When Cu3Si2GeP6 (C2) is calculated with r²SCAN, the mean bond length between the Cu site and its 4 nearest neighbours is 2.264 Å.

When Cu3AsCl3 (Pm) is calculated with r²SCAN, the mean bond length between the Cu site and its 4 nearest neighbours is 2.329 Å.

We ran r²SCAN on Mg4CdHgCu2Se8 (Pm) and found that its mean bond length between the Cu site and its 4 nearest neighbours is 2.454 Å.

When Cd3Cu3TeS3Se2 (Cm) is calculated with r²SCAN, the mean bond length between the Cu site and its 4 nearest neighbours is 2.382 Å.

We ran HSE06 on Cu2GeSn3O6 (Cm) and found that its mean bond length between the Cu site and its 4 nearest neighbours is 2.263 Å.

We ran r²SCAN on Ag2CuSiS2Se2 (C2) and found that its mean bond length between the Cu site and its 4 nearest neighbours is 2.359 Å.

We ran HSE06 on Cs2CuSnTeSe3 (Cm) and found that its mean bond length between the Cu site and its 4 nearest neighbours is 2.554 Å.

We ran HSE06 on Ba2Cu2Te2Se (C2/m) and found that its mean bond length between the Cu site and its 4 nearest neighbours is 2.803 Å.